CdGa32Al3N36 in No. 143 | r²SCAN | volume per atom 11.4 A^3/atom
ThHf2N2 in No. 166 | r²SCAN | volume per atom 16.2 A^3/atom